PBEsol+DMFT predicts that β-MnO2 [P4_2/mnm, tetragonal] has a largest lasting moment of a d shell in the paramagnet of 2.903 μB and a largest instantaneous moment of a d shell of 3.106 μB.
PBEsol+DMFT predicts that LiCa2RuO6 [I4/m] (-0.8% uniaxial strain along [110]) has a largest lasting moment of a d shell in the paramagnet of 0.531 μB, a largest instantaneous moment of a d shell of 1.752 μB and a mass enhancement of the quasiparticles of 1.361.